DFT results

1. Li2NbBiO6 (R3): HSE06@PBE computed occupied-unoccupied gap 2.937 eV
2. ordered In0.4Ga0.6As (R3m, no. 160): DFT-PBEsol computed occupied-unoccupied gap 0.000 eV
3. Hf2 S3 Se3 Ti1 (P3m1, no. 156), bismuth at the sulfur position (site 3 of 3), 1 in 12: r2SCAN+rVV10 (remark: doubtful: the moment doesn't fit the electron count, so bands are partly filled on this k-mesh) computed occupied-unoccupied gap 0.000 eV
4. Ga3AlAsSb3 (R3m), neutral As vacancy, 32-atom cell: rev-vdW-DF2 computed occupied-unoccupied gap 0.000 eV
5. Bi1 Ge2 Sb1 Te5 (R3m, no. 160), arsenic at the tellurium position (site 4 of 5), 5% As: rev-vdW-DF2 computed occupied-unoccupied gap 0.000 eV
6. cubic strontium chloride, selenium at the chlorine position, 25% Se: DFT-HSE06 computed occupied-unoccupied gap 0.000 eV
7. WMoSi4 (P2), Ta substituting for W (site 2 of 2), 1 in 6: DFT-PBE computed occupied-unoccupied gap 0.000 eV
8. β-GaSe (P63/mmc), Ge substituting for Ga, under -0.8% of biaxial strain in the (0001) plane, 1 in 16: PBE+D3(BJ) (remark: doubtful: the moment doesn't fit the electron count, so bands are partly filled on this k-mesh) computed occupied-unoccupied gap 0.000 eV